First-principles data

When Al4O7Sr in C2/c is calculated with r²SCAN (remark: without LO-TO splitting), the highest zone-center phonon frequency is 963 cm⁻¹.
When O8P2SiSr in C2/m is calculated with r²SCAN (remark: without LO-TO splitting), the highest zone-center phonon frequency is 1226 cm⁻¹.
When MgB4O7 in Cmcm is calculated with r²SCAN (remark: without LO-TO splitting), the highest zone-center phonon frequency is 1202 cm⁻¹.
We ran r2SCAN+rVV10 on CuK5Sb2 in R-3m (remark: without LO-TO splitting) and found that its highest zone-center phonon frequency is 248 cm⁻¹.